Simulation summary

| compound | symmetry | method | formation energy [eV/atom] |
|---|---|---|---|
| CuIn5Se8 | P-42m | r2SCAN | -0.66 |
| Ca5Mo2N7 | P-1 | r2SCAN | -1.18 |
| cubic HfNaO6SbSr | F-43m | r2SCAN | -2.72 |
| orthorhombic GaLiSTe | I2_12_12_1 | r2SCAN | -0.93 |
| cubic CaO12Ti4Zn3 | Im-3 | r2SCAN+U | -2.83 |
| orthorhombic GaPY2 | Cmcm | r2SCAN | -1.31 |
| trigonal CoF9Pd2 | P-3 | r2SCAN | -1.71 |
| Sc4AsTe3 | Pm-3m | r2SCAN | -1.32 |
| rhombohedral Br6MoRb | R-3m | r2SCAN+U+rVV10 | -0.86 |
| orthorhombic AsCdP | I2_12_12_1 | r2SCAN+rVV10 | -0.13 |
| Ca2VN3 | C2/c | r2SCAN | -1.41 |
| tetragonal Ga2Zr3 | P4/mbm | r2SCAN | -0.62 |